Computed values

With hybrid DFT (HSE06), we obtain for Ta2HfSi3C6 [P3m1, no. 156] a ΔHf of -0.01 eV per atom. Calculations on PtCo2Cu3 [P-6m2, no. 187] with DFT (r2SCAN) yield a calculated band gap Eg of 0.00 eV. Calculations on ScNi5Al4 [P4/mmm, no. 123] with MACE-MPA-0 (machine-learned potential) yield a ΔHf of -0.61 eV per atom. With AM05, we obtain for C40 chromium disilicide (remark: doubtful: it includes the strain energy of another functional's geometry) a ΔHf of -0.54 eV per atom. In the lab, it shows a formation enthalpy of -23.1 kcal/mol (298 K). With PBEsol+SOC, we obtain for Pd4Ni [I4/mmm] (+2% uniaxial strain along [110]) a DOS within ~0.2 eV of EF of 1.652 states/eV per atom, a highest spin magnetic moment among all atomic sites of 0.863 Bohr magnetons and a maximum absolute local orbital moment of 0.093 Bohr magnetons. With DFT-LDA, we obtain for monoclinic gallium oxide (ε_[010] = -2%, uniaxial) a calculated Eg^dir of 2.383 eV. Measurements on unstrained Ga2O3 (β, C2/m) find a smallest direct gap of 4.9 eV (ARPES). With hybrid DFT (HSE06), we obtain for Ba4SbICl4 [Cm, no. 8] a calculated band gap Eg of 2.30 eV. Calculations on Ca3Zn2Ga [P4/mmm, no. 123] with PET-OMAD-S (machine-learned potential) yield an elastic stiffness constant C44 of 35.10 GPa, a VRH Poisson's ratio of 0.239, a longitudinal sound velocity vl (polycrystalline) of 4.288 km s⁻¹, a polycrystalline shear wave velocity of 2.512 km s⁻¹ and a Debye temperature ΘD from the average sound velocity of 289.2 K.